In4Sb3As (Pm-3m) by r²SCAN → density of states within about 0.4 eV of the Fermi level 0.543 states/eV per atom, highest zone-centre vibration of the computed cell 142.8 cm⁻¹